formula; case; theory; remark; Ni 2p3/2 relative binding energy (substrate line set to zero) [eV]; initial-state part of BE(Ni 2p3/2) − BE(substrate Ni 2p3/2) [eV]; final-state term of ΔEB(Ni 2p3/2) relative to the substrate peak [eV]
bare NiSi (010) substrate (Pnma axes, b < a, c); "surface Ni atom (bonded to 4 Si, and to Cl and Ta of the adsorbate; 0.4 Å above the adsorbate-free surface's top heavy atom) beside reacted TaCl5 (split into Cl3Ta (on Ni and Si) and 2 × Cl (on Si)), coverage 0.89 per nm²"; r²SCAN ΔSCF on r²SCAN+rVV10 geometries; "its lab check passed, but had no case like this; the thin slab distorts; the surface is metastable, as it has a lower form; other products may be lower"; -0.78; -0.76; -0.02